alpha-quartz SiO2 (space group P3221), Ge on Si's site next to a vacancy of O, net spin 0 μB at charge +2 and 1 μB at charge +1 by DFT-HSE06 (remark: one charge is never the lowest (negative U); an unsure charge correction; such energies were too low in their lab check) -> vertical emission energy for radiative electron capture at charge state +2 2.44 eV, optical ionization energy (vertical) for electron detrapping from charge +1 7.64 eV, vertical emission energy for recombination of a valence band hole with the defect in charge state +1 0.18 eV, vertical photoionization energy for hole emission from charge state +2 5.39 eV
Al(N(CH3)2)2(Me-AMD) adsorbed on the Al/Co-terminated CoAl(110) surface, Me-amd: N,N'-dimethylacetamidinate by r2SCAN+rVV10//rev-vdW-DF2 (remark: the same calculation in rev-vdW-DF2 missed its lab check on binding energies; the slab's lower magnetic state isn't used) -> harmonic Gibbs free energy of adsorption at 10 Pa and 400 °C 0.04 eV
interstitial H in amorphous In-Zn oxide (In:Zn = 1:1), 162-atom sample no. 4, Fermi level at the conduction band minimum, against ½H2 by DFT-r2SCAN (remark: a learned potential made the glass; the activation energy is too high, to judge by measurements; corrected for the glass's own relaxation) -> E_form,min + E_mig (long-range), charge +1 -0.29 eV
monoclinic zirconium oxide (space group P21/c), defect pair of a lanthanum dopant on a zirconium site and hydrogen in an interstitial position, charge -1, spin 1/2, about C1 symmetry, nucleus: La with 7 O at 2.26 to 2.46 Å, part of the defect, 3.61 Å from the atom with the most spin by DD-PBE0 on HSE06 geometries (remark: this charge is never the stable one) -> spin density integrated over the atom's Voronoi cell 0.006 electrons
bare GaSb(110), reaction H2Se(g) → SeH* + H* (dissociative adsorption; SeH goes to the Ga atom and H to the Sb atom) at two bonded surface atoms (bare Ga and bare Sb), surface supercell of 1.58 nm² by RPBE//r2SCAN+rVV10 (remark: not checked against measurements) -> E_ads of the unreacted molecule (negative = bound) -0.22 eV, energy of reaction, from isolated reactants to product -0.36 eV
3C-SiC (space group F-43m) doped with 1.5×10²¹ cm⁻³ O occupying 3.12% of the Si sites, periodically repeated neutral impurities of C_2v symmetry, r2SCAN lattice of the pure host, spin-orbit coupling not included by TASK on r2SCAN geometries (remark: not checked against measurements; other states lie between the host-like edges) -> calculated bandgap shift upon doping, measured between the host-like band edges 0.193 eV
reaction ScCp2Cl* → ScCpCl* + (Cp)* on Al/Sc-terminated Al3Sc(111) precovered with 2.5 (Cp) per nm², A = 2.03 nm² by harmonic transition-state theory on rev-vdW-DF2 (remark: this method missed its lab check on clean surfaces' barriers; an adsorbed state may be short-lived; the path may rise further; a lower path may have been missed; only an estimate, as no saddle converged; may be too fast, as any rise to the separated fragments isn't counted; DFT didn't follow the whole path) -> log₁₀ of the forward rate constant k_f (s⁻¹) at 200 °C -0.6, log₁₀ of the forward rate constant k_f (s⁻¹) at 300 °C 1.8, log₁₀ of the forward rate constant k_f (s⁻¹) at 400 °C 3.5
wurtzite gallium(III) nitride, palladium dopant on a gallium site, charge 0, spin 3/2, about C3v symmetry, nucleus: Ga with 4 N at 1.93 to 1.95 Å, 3.21 Å from the atom with the most spin, mean of 6 alike by PBEsol on HSE06 geometries -> e²qQ/h for ⁶⁹Ga -4.46 MHz, spin density integrated over the atom's Voronoi cell 0.010 electrons
zinc-blende boron nitride, nickel dopant on a boron site, net magnetization 2 μB (q = +1), 3 μB (q = 0) by HISS (remark: such barriers missed their lab check, and real ones can be far lower) -> E_b,p (classical, CC diagram, q = 0 before capture) 0.01 eV, hole capture barrier from Marcus theory (initial charge state 0) 0.01 eV
reaction Hf(HN(CH3)2)(N(CH3)2)2(NH2)* → Hf(N(CH3)2)2(NH2)* + HN(CH3)2* on Hf/N-terminated HfN(100) by r2SCAN+rVV10//rev-vdW-DF2 (remark: this method puts whole depositions too far uphill) -> reaction energy relative to isolated adsorbed species, without coadsorbate interactions -0.09 eV
bare Al(100) following iodine adsorption, 6.3 × 10¹⁴ cm⁻² I added, removal of one surface atom as AlI3(g), cell area 1.27 nm² by RPBE//r2SCAN+rVV10 (remark: not checked against measurements; a rebuilt layer, which a real surface needn't reach; an upper bound) -> energy required for removal at the least strongly held site found, any ligands being taken from the surface 0.99 eV
(2×1) Si0.5Ge0.5(100) with one hydrogen atom chemisorbed on each atom of the surface dimers, etch step (*Si)SiH3 + *Ge-H → *Si-*Ge + SiH4(g) (SiH4 leaving, with a neighbour's H; once the site has reacted with 2 H2), before its 2.35 Å bond breaks, the reacting Si has bonded neighbors H at 1.48, 1.49, 1.49 Å and Si at 2.35 Å, simulation cell area 1.22 nm² by rev-vdW-DF2//r2SCAN+rVV10 (remark: r2SCAN+rVV10 missed its lab check on barriers; a lower path may exist; may include the relief of strain in an etched pit; one random arrangement of the alloy) -> reverse barrier height measured from the adsorbed product state 0.23 eV
(01-12) surface of GaF3 with one extra GaF3 unit, ligand transfer F* + Si(CH3)4 → CH3* + SiF(CH3)3, which hands CH3 to the added Ga atom (originally bonded to 6 F), cell area 2.01 nm² by r2SCAN+rVV10 -> zero-point vibrational energy correction to the adsorption energy before reaction 0.03 eV
amorphous mixed oxide of indium, gallium and zinc in the atomic proportions 1:4:1, Zn atom (neighbours O at 1.93, 2.06, 2.08 and 2.10 Å; H at 1.68 Å; nearest metal Ga at 2.96 Å; 1.68 Å from the defect) at an O vacancy holding one H (charge -1; as H on metal; the missing O was bonded to 2 Ga and 1 Zn; nearest metals Ga at 1.5 Å, Ga at 1.5 Å, Zn at 2.1 Å, Zn at 3.5 Å and Zn at 3.6 Å) by LAK ΔSCF on r2SCAN geometries (remark: not checked against measurements; a learned potential made the glass; metals trap two of the electrons, and in HSE06 such forms are almost never as stable as charge +1; without the cell's charged background, about 0.2 eV higher per unit of positive charge) -> Zn 2p core-level binding energy shift relative to the Zn average in the defect-free film -0.65 eV
C54-TiSi2(111) surface step SiH3N(CH3)2(a) → SiH2N(CH3)2(a) + H(a) (Si-terminated, 3.7 N(CH3)2/nm² preadsorbed), A = 1.36 nm² by rev-vdW-DF2 (remark: this method missed its lab check on clean surfaces' barriers; the layer rearranges into a higher form than its reference, and a lower one may exist; it binds differently on the clean surface) -> transition-state destabilization relative to the clean surface, both energies referenced to the gas (positive = less stable) 1.11 eV
(111)-oriented bixbyite Y2O3 with a clean surface, ligand transfer O* + Hhfac → O-H* + hfac*, which hands hfac to a top Y atom (originally bonded to 5 O), cell area 1.94 nm² by HSE06-D3(BJ)//r2SCAN+rVV10 (remark: not checked against measurements) -> reaction energy referenced to the separated reactants -3.33 eV, ΔE_rxn (reactants at infinite separation → product, lowest-energy surface found) -3.53 eV